At the DFT-r2SCAN level, an In atom (bonded to 5 O and 1 H; to 5 O without the defect; 2.17 Å from the defect) at an O vacancy holding two H (charge 0; as two H on metals; the missing O was bonded to 1 In, 1 Ga and 1 Zn; nearest metals Ga at 1.9 Å, Zn at 2.3 Å, In at 2.5 Å, Ga at 2.8 Å and Ga at 3.1 Å) in a-InGaZnO4 (remark: such values missed their lab check, which had only other elements; a learned potential made the glass; includes a lasting rearrangement of the glass) shows a ¹¹⁵In quadrupolar coupling constant C_Q of 202 MHz and an EFG asymmetry parameter η of 0.30.